With GGA-PBE, we obtain for Fe3SSe2 (space group #187) a net magnetic moment of 1.13 μB/atom.
With GGA-PBEsol, we obtain for Mg2CrWO8 (space group #38) a density of 4.505 g/cm³, a mean distance to the nearest neighbour of 1.764 Å, a lattice constant a of 6.353 Å, a lattice constant b of 5.650 Å, a lattice constant c of 8.471 Å and a mean distance from the W site to its 4 nearest neighbours of 1.787 Å.